DFT results

Q: What does r2SCAN+rVV10 give for AgAu6Zn2Al (P2_1, no. 4)?
A: The bulk modulus is 124 GPa.